Simulation summary

r²SCAN predicts that NiCoS4 (P21/c, no. 14) has a net magnetic moment μ of 0.17 Bohr magnetons per atom.